Calculated properties

Within r2SCAN, rhombohedral Zn₂CuLa (R3m) is found to have a D_calc of 6.850 g cm⁻³, an average nearest-neighbour interatomic distance of 2.640 angstrom, a lattice parameter a of 4.266 angstrom, a unit-cell parameter c of 15.38 angstrom and a mean distance between the copper site and the 10 closest atoms of 2.812 angstrom.